DFT results

Calculations on B2 NiMn (Pm-3m) (at 4 GPa) with r2SCAN yield a density of states at the Fermi level of 0.541 states/eV per atom, a ⟨vF⟩ of 4.475 10⁵ m/s, a spin polarisation in the vicinity of the Fermi level of -46.10 % and a largest on-site spin moment of 3.805 μB.
Calculations on BiPbPd (I4mm, No. 107) (+1% biaxial strain in the (001) plane) with optB88-vdW yield a density of states at the Fermi level of 0.442 states/eV per atom, a ⟨vF⟩ of 8.292 10⁵ m/s, an E(ε) − E(0) of 1.529 meV atom⁻¹ and a direction-averaged in-plane stress σip (positive for tension) of 0.883 GPa.
Calculations on AsIZn2 (P-6m2, No. 187) (at 2 GPa) with PBE yield a density of states at the Fermi level of 0.201 states/eV per atom and a ⟨vF⟩ of 5.675 10⁵ m/s.
When MnPd (CuAuI type, P4/mmm) is measured, the ordered moment is 4.4 μB (for Mn, 298 K, neutron diffraction). Calculations on MnPd (P-6m2, No. 187) with PBEsol (remark: not the ground state) yield a density of states at the Fermi level of 0.554 states/eV per atom, a spin polarisation in the vicinity of the Fermi level of -40.00 %, a largest on-site spin moment of 3.611 μB and a relative energy E_rel vs. the CsCl-type polymorph of 163.6 meV atom⁻¹.
Calculations on In3Sn (C2/m, No. 12) with r2SCAN (remark: doubtful) yield a density of states at the Fermi level of 0.423 states/eV per atom.
With PBE, we obtain for LaPt4Si4Y (P4mm, No. 99) a density of states at the Fermi level of 0.512 states/eV per atom.
Calculations on Pd with LDA yield a density of states at the Fermi level of 2.428 states/eV per atom and a ⟨vF⟩ of 2.689 10⁵ m/s.
Calculations on AuMnSb (P4/nmm, No. 129) (on the lattice of LiAuSb) with LDA (remark: doubtful) yield a density of states at the Fermi level of 0.829 states/eV per atom.